Computed values

| Formula | Space group | System | Theory | Remark | Result |
|---|---|---|---|---|---|
| Co8Au | I4/mmm, No. 139 | (001) surface plane, film thickness 7.1 Å | DFT-HSE06 | - | calculated energy band gap 0.00 eV |
| Ga2Al2AsSb3 | Pmm2, No. 25 | substitutional silicon on the gallium site (next to 2 As and 2 Sb), on 1 of 8 sublattice sites | DFT-HSE06 | - | calculated widest band gap in the vicinity of the Fermi level 0.527 eV; calculated occupied-unoccupied gap 0.000 eV |
| Li2HgHF6 | C2/m, No. 12 | (100) surface plane, film thickness 5.6 Å | HSE03+SOC | doubtful: it includes the strain energy of another functional's geometry | surface energy per unit area 0.15 J/m^2 |
| La3AuZn2 | P4/mmm | (110) surface, 5.3 Å film | DFT-r2SCAN | - | surface energy per unit area 0.90 J/m^2 |
| Pt4Ag2Se5S | Cm, No. 8 | - | TPSS | doubtful: it includes the strain energy of another functional's geometry | formation enthalpy -0.23 eV/atom |
| InGaB2As4 | P1 | Si substituting for Ga, 1 in 4 | optB86b-vdW | - | calculated occupied-unoccupied gap 0.000 eV |
| ordered Hf0.25Zr0.75O2 | C222, No. 21 | substitutional scandium on the zirconium site (site 1 of 2), on 1 of 12 sublattice sites | AM05 | doubtful: the moment doesn't fit the electron count, so bands are partly filled on this k-mesh | net magnetic moment of the simulation cell (spin only) 0.794 μ_B; maximum local spin moment 0.076 μ_B |
| L12 Ni3Fe | Pm-3m | Ti substituting for Fe, 25% Ti | HSEsol | - | electronic density of states near the Fermi level (within about 0.4 eV) 0.372 states/eV per atom; spin polarization ratio near the Fermi energy -19.62 %; net magnetic moment of the simulation cell (spin only) 18.95 μ_B; maximum local spin moment 3.531 μ_B |